DFT results

Q: What does SCAN give for YAuO2 (P63/mmc) (-1.5% uniaxial strain along [11-20])?
A: The atomic volume is 16.3 Å3/atom.

Q: What does PET-MAD-S 1.6 (machine-learned potential) give for Hg4Te2SSe (Cm)?
A: The atomic volume is 31.6 Å3/atom.